Simulation summary

Q: What does r2SCAN meta-GGA give for the 197Au Mössbauer spectrum of La3Pd2Au (R-3c)?
A: The quadrupole splitting (QS) at the Au site is -2.44 mm/s, the electric field gradient Vzz at Au is -23.1 ×10²¹ V/m² and the quadrupole asymmetry parameter for gold is 0.00.